First-principles data

hafnium niobium indium carbide HfNbInC (P-3m1)
functional: HSE06 hybrid DFT
lowest optical-branch frequency at the BZ center (negative for an imaginary mode): 59.27 cm-1

cadmium cobalt oxide CdCoO2 (P4/nmm)
functional: GGA-PBEsol
remark: not the ground state
lowest optical-branch frequency at the BZ center (negative for an imaginary mode): -188.0 cm-1

Pb7S2Se2Te3 (C2/m)
functional: PET-OMat-S (machine-learned potential)
lowest optical-branch frequency at the BZ center (negative for an imaginary mode): -32.90 cm-1

Fe-Ir-Ga-Sn compound Fe4Ir2GaSn (P-4m2)
functional: PET-OMat-S (machine-learned potential)
lowest optical-branch frequency at the BZ center (negative for an imaginary mode): 65.63 cm-1

In5P2BiSb2 (R3m)
functional: SevenNet-0 (machine-learned potential)
lowest optical-branch frequency at the BZ center (negative for an imaginary mode): 21.39 cm-1

Co-Ir-Ag-Cu compound CoIrAgCu (Pmm2)
functional: SevenNet-0 (machine-learned potential)
lowest optical-branch frequency at the BZ center (negative for an imaginary mode): 57.57 cm-1

scandium titanium arsenide Sc2TiAs3 (I4/mmm)
functional: PET-OMat-S (machine-learned potential)
lowest optical-branch frequency at the BZ center (negative for an imaginary mode): 90.29 cm-1

Zr-Co-Mg-Zn compound Zr2Co4MgZn (Amm2)
functional: PET-OMat-S (machine-learned potential)
lowest optical-branch frequency at the BZ center (negative for an imaginary mode): 122.6 cm-1

InGa3N3As (R3m)
functional: GFN1-xTB (tight binding)
remark: doubtful: it relaxed to a cell whose proportions differ from the given one's by over 8%
lowest optical-branch frequency at the BZ center (negative for an imaginary mode): 22.58 cm-1

Zn3HgS3Se (Amm2)
functional: PET-OMat-S (machine-learned potential)
lowest optical-branch frequency at the BZ center (negative for an imaginary mode): 34.63 cm-1

gold gallium sulfide AuGaS2 (I-42d)
functional: GGA-PBEsol
lowest optical-branch frequency at the BZ center (negative for an imaginary mode): -33.76 cm-1

Lu2SbBi (R-3m)
functional: PET-OMat-S (machine-learned potential)
lowest optical-branch frequency at the BZ center (negative for an imaginary mode): 75.77 cm-1

UPt4B (P6/mmm)
functional: MACE-MPA-0 (machine-learned potential)
lowest optical-branch frequency at the BZ center (negative for an imaginary mode): 35.74 cm-1

Cd3Zn2S4Se (Imm2)
functional: PET-MAD-S 1.6 (machine-learned potential)
lowest optical-branch frequency at the BZ center (negative for an imaginary mode): -128.3 cm-1

SiO2 (I4_1/amd), started as I41/amd
functional: r²SCAN+D3(BJ)-ATM
lowest optical-branch frequency at the BZ center (negative for an imaginary mode): -37.40 cm-1
mean electronic dielectric constant ε_∞: 1.820
n_avg (long-wavelength limit, mean over directions): 1.349
linear birefringence (e-ray index minus o-ray index): -0.003
measured: SiO2 (amorphous): electronic permittivity = 2.13 (293 K, square of refractive index); SiO2 (quartz, P3121): refractive index = 1.553 (at 589.3 nm, 293 K), size of the birefringence = 0.009 (approximate value)

Y-Os compound YOs2 (Fd-3m)
functional: PET-OMat-S (machine-learned potential)
lowest optical-branch frequency at the BZ center (negative for an imaginary mode): 40.64 cm-1

tantalum iron arsenide TaFeAs (P-62m)
functional: PET-OMat-S (machine-learned potential)
lowest optical-branch frequency at the BZ center (negative for an imaginary mode): 58.75 cm-1

Cd5SeTe4 (I-4m2)
functional: Stillinger-Weber (force field)
lowest optical-branch frequency at the BZ center (negative for an imaginary mode): 41.68 cm-1

Ta-Ti-Co compound TaTi5Co2 (P-4m2)
functional: PET-OMat-S (machine-learned potential)
lowest optical-branch frequency at the BZ center (negative for an imaginary mode): 103.5 cm-1

scandium gallium aluminum nitride ScGa3Al2N6 (C222)
functional: GGA-PBEsol
lowest optical-branch frequency at the BZ center (negative for an imaginary mode): 169.3 cm-1
mean electronic dielectric constant ε_∞: 5.715
n_avg (long-wavelength limit, mean over directions): 2.391

L12 AgCu3 (Pm-3m)
functional: r2SCAN meta-GGA
lowest optical-branch frequency at the BZ center (negative for an imaginary mode): 126.5 cm-1

CsCrSb2S7 (C2)
functional: SevenNet-l3i5 (machine-learned potential)
lowest optical-branch frequency at the BZ center (negative for an imaginary mode): 21.93 cm-1

Ag-In-Bi compound Ag2InBi2 (P2_1/m)
functional: PET-OMat-S (machine-learned potential)
lowest optical-branch frequency at the BZ center (negative for an imaginary mode): 14.47 cm-1

C20H10N2 (P-1), at 2 GPa
functional: PET-OMat-S+D3(BJ) (machine-learned potential)
lowest optical-branch frequency at the BZ center (negative for an imaginary mode): 65.22 cm-1